Calculated properties

Compound	Space group	System	Functional	Isotropic HFCC for ¹³C [MHz]	b(¹³C) (where A∥ = a + 2b) [MHz]	Voronoi atomic spin population ρ [electrons]	Local s-channel spin population (PAW-sphere projection) [electrons]	p-orbital spin population in the atom's PAW sphere [electrons]
C	Fd-3m	N on C's site next to N on C's site, charge +1, spin 1/2, about D3d symmetry, nucleus: C with 1 N at 1.48 Å and 3 C at 1.53 to 1.55 Å, 1.48 Å from the atom with the most spin, mean of 6 alike	DFT-HSE06	-13.2	1.29	-0.005	-0.002	-0.009
4H-SiC	P63mc	As on Si's site next to vanadium (V, which isn't a vacancy) on Si's site, 4H polytype, charge 0, spin 1, on the hexagonal site of Si and the quasi-cubic site of Si, about Cs symmetry, nucleus: C with 2 Si at 1.86 Å, 1 As at 1.89 Å and 1 V at 2.07 Å, 2.07 Å from the atom with the most spin	DFT-HSE06	-14.9	0.84	0.007	-0.005	-0.019